Computed values

compound	space group	system	functional	result
AuGa	No. 11	-	r2SCAN	D(E) averaged from about 0.2 eV below to about 0.2 eV above E_F 0.252 states/eV per atom; mean Fermi velocity ⟨v_F⟩ 10.11 10⁵ m/s
NiCo4Pd	No. 10	-	N12	D(E) averaged from about 0.2 eV below to about 0.2 eV above E_F 0.929 states/eV per atom; spin polarization near the Fermi level -69.74 %; maximum site-projected spin moment 1.645 μB
Ni6InSb	No. 187	-	PBEsol	D(E) averaged from about 0.2 eV below to about 0.2 eV above E_F 0.683 states/eV per atom; Voigt–Reuss–Hill shear modulus 72.54 GPa; Young's modulus E in the Hill approximation 192.8 GPa; elastic modulus C11 293.9 GPa; elastic modulus C12 134.2 GPa; elastic modulus C13 126.1 GPa
Sc2ZrIn	P4/mmm	-2% biaxial strain in the (001) plane	HSE06	D(E) averaged from about 0.2 eV below to about 0.2 eV above E_F 0.666 states/eV per atom; mean Fermi velocity ⟨v_F⟩ 3.776 10⁵ m/s; direction-averaged in-plane stress σ_ip (positive for tension) -1.510 GPa
Zr2As	No. 139	+1% [001] uniaxial strain	mTASK	D(E) averaged from about 0.2 eV below to about 0.2 eV above E_F 0.501 states/eV per atom
Ni7Al	I4/mmm	-1.5% biaxial strain in the (100) plane	HSE06	D(E) averaged from about 0.2 eV below to about 0.2 eV above E_F 0.274 states/eV per atom; spin polarization near the Fermi level -8.30 %; maximum site-projected spin moment 0.975 μB
Ba2CuAgC	No. 123	-	optB88-vdW	D(E) averaged from about 0.2 eV below to about 0.2 eV above E_F 0.482 states/eV per atom
Y2Ag2Ga	No. 65	lattice parameters set to Y2Cu2Ga values	LDA	D(E) averaged from about 0.2 eV below to about 0.2 eV above E_F 0.653 states/eV per atom